Computed values

Q: What does DFT (PBEsol) give for a substitutional Fe impurity (Fe_{Au}) in fcc Au (remark: this method missed its lab check)?
A: The relaxation volume is -3.8 Å3, the strain derivative of the formation energy under tensile biaxial strain in the (111) plane is 26 meV/% and the formation energy change per unit tensile strain under [100] uniaxial stress is 3 meV/%.

Q: What does r²SCAN+rVV10 give for monoclinic P21/c ZrO₂ with 6.25% cation-site Al doping and 1.56% of O sites vacant for charge compensation (in-plane cell vectors of the polar phase's (001) plane scaled by +2% biaxial strain, own orientation of lowest energy, one special quasi-random Zr₃₀Al₂O₆₃ cell) (remark: not checked against measurements; the polar phase is strongly distorted)?
A: The total energy relative to the ferroelectric orthorhombic (Pca2_1) film is -56.8 meV per formula unit.

Q: What does DD-PBE0 give for a substitutional nitrogen impurity (N_O) in low-density (5.24 g cm⁻³) amorphous InGaZnO₄ (where the host O had bonds of 1.87 Å to Ga and 2.11 and 2.15 Å to In, Fermi level at the bottom of the conduction band, with respect to 1/2 N₂ and 1/2 O₂) (remark: a learned potential made the glass; not checked against measurements, and a related check on crystals missed; one site in one model)?
A: The E_form, charge state +1 is 6.18 eV and the E_form, charge state -1 is 2.78 eV.

Q: What does transition-state theory on rev-vdW-DF2//r²SCAN+rVV10 give for the reaction Mo(NtBu)2(NMe2)2 → Mo(NtBu)2(NMe2)* + NMe2* (Mo(NtBu)2(NMe2)2 = bis(tert-butylimido)bis(dimethylamido)molybdenum) at a full inhibitor layer of acetylacetone (enol) (bound by Hacac → C5H7O2* + ½ H2; 3.4 per nm²) on clean TiN(100) (A = 1.78 nm², P = 10 Pa) (remark: not checked against measurements; from a constrained structure, not a true saddle; its electronic state is in doubt; the final products' energy is unknown; with estimated vibrations)?
A: The log10(r_net / s⁻¹) per site at 150 °C, competing reactions neglected is -51.5, the log10(r_net / s⁻¹) per site at 250 °C, competing reactions neglected is -43.0 and the log10(r_net / s⁻¹) per site at 350 °C, competing reactions neglected is -37.3.

Q: What does ωB97X-D3(BJ) give for gaseous RuMe4 (name: tetramethylruthenium)?
A: The zero-point vibrational energy is 3.913 eV.

Task: estimate the PBE0-D3(BJ)/SMD//B3LYP-D4 result for H₂PO₄⁻-induced splitting of Si(OH)F₂-OSiH₃ (SiO₂ model cluster) at its Si–O bond under aqueous conditions (associative attack at 1 molar etchant, with 3 more water molecules included explicitly) (remark: this method missed its lab check; the change with temperature is unreliable).
Answer: log10 of the per-bond transition state theory rate in s⁻¹ at 80 °C in 1 M etchant 6.6 and log10 of the per-bond transition state theory rate in s⁻¹ at 160 °C in 1 M etchant 6.0

Task: estimate the DFT (r2SCAN) result for an O atom (bonded to 2 Ga; 2.69 Å from the defect) at interstitial H (charge -1; as a hydroxyl; nearest metals Ga at 2.4 Å, Ga at 2.5 Å, Ga at 2.5 Å, Ga at 2.6 Å and Ga at 2.9 Å) in amorphous Ga₂O₃ (remark: such values missed their lab check; a learned potential made the glass; metals trap two of the electrons, and in HSE06 such forms are almost never as stable as charge +1).
Answer: ¹⁷O NMR quadrupolar coupling parameter C_Q 5.14 MHz and asymmetry parameter η of the electric field gradient tensor 0.38

Task: estimate the DFT (r2SCAN) result for the Rh adatom on RhSi(110) (B20 structure, Si-terminated) (bulk-truncated surface, most stable termination) (remark: not checked against measurements; a lower path may exist; uses lower magnetic states in which it wasn't relaxed).
Answer: Vineyard attempt frequency across [001] 7.5 THz and modulus of the imaginary normal-mode frequency at the saddle-point configuration, across [001] 3.2 THz

Task: estimate the ωB97M-V//r²SCAN+rVV10 result for the reaction GaCl(g) → GaCl* (adsorption of a growth species) on clean (101̄0)-oriented AlN surface (in-plane supercell area 1.23 nm²) (remark: not checked against measurements).
Answer: E_ads (negative for exothermic adsorption) -2.68 eV

Q: What does DD-PBE0 give for interstitial H in amorphous In-Ga oxide (In:Ga = 1:2) (180-atom sample no. 1) (remark: a learned potential made the glass; the activation energy is too high, to judge by measurements; the highest saddle's energy is only estimated)?
A: The percolation barrier for migration, referenced to the deepest site, charge +1 is 1.51 eV.

Q: What does hybrid DFT (HSE06) give for wurtzite GaN with 8.33% Dy on the cation sublattice (stress-free, Ga₄₄Dy₄N₄₈ SQS supercell, one configuration, monodomain) (remark: not checked against measurements)?
A: The piezoelectric modulus e33 is 1.05 C/m2, the piezoelectric modulus e31 is -0.47 C/m2, the piezoelectric modulus e15 is -0.29 C/m2 and the e31,eff of a substrate-clamped thin film is -0.81 C/m2.

Task: estimate the PBE0-D3(BJ)/SMD//B3LYP-D4 result for the NH₂OH + SiF(NH₂)₂(NHSiH₃) reaction yielding SiF(NH₂)₂(ONH₂) + SiH₃(NH₂) in water (solutes in molecular (undissociated) form, 1 M in pure water, implicit solvation only) (remark: checked against only a few measurements).
Answer: Gibbs free energy of reaction at 25 °C -20.6 kJ/mol

Q: What does DD-r²SCAN give for Cu on Hf's site in monoclinic HfO2 (space group P21/c) (net spin 2 μB at charge -1 and 1 μB at charge -2, in a metastable form at charge -2) (remark: the spin is unsure; such values missed their lab check)?
A: The reorganization energy in charge state -1, from the optimized geometry of charge state -2 is 0.97 eV, the dimensionless Huang–Rhys coupling constant S for the defect relaxing in charge state -1 from its charge -2 geometry is 21, the effective phonon frequency ħΩ for charge state -1 in the -1/-2 configuration coordinate diagram is 38 meV, the reorganization energy in charge state -2, from the optimized geometry of charge state -1 is 1.04 eV, the dimensionless Huang–Rhys coupling constant S for the defect relaxing in charge state -2 from its charge -1 geometry is 24 and the effective phonon frequency ħΩ for charge state -2 in the -1/-2 configuration coordinate diagram is 37 meV.

Task: estimate the ωB97M-V//ωB97X-D3(BJ) result for gas-phase elimination of an atomic chlorine anion from BiCl₃⁻ to leave BiCl₂ (remark: not checked against measurements).
Answer: dissociation energy D_0 1.81 eV

Task: estimate the HSE06-D3(BJ)//r²SCAN+rVV10 result for the etch step (*Ge)2(*GeF)GeF → the surface without it + GeF2(g) (GeF2 leaving, with its neighbour's F; once the site has reacted with 1 F2) on bare Ge(100), with buckled dimers (p(2×2)) (1.28 nm² cell) (remark: not checked against measurements; for the first to leave a perfect terrace; it's only for a move to another site).
Answer: reaction energy with the products still adsorbed 2.35 eV

Task: estimate the BEEF-vdW on rescaled rev-vdW-DF2 geometries result for I substituting for one Ti atom at a depth of 1.3 Å in Al-terminated γ-TiAl(110) (iodine sits off-site in the relaxed structure, indices in the four-atom cell basis) (remark: the same calculation in rev-vdW-DF2 missed its lab check on pure metals; metastable, as the impurity lies lower away from the site).
Answer: reaction energy for substituting I for Ti, consuming HI(g) and yielding ½ H₂(g) and Ti(s) 0.87 eV and impurity segregation energy, E(this site) − E(same site type 4.2 Å deep) -2.24 eV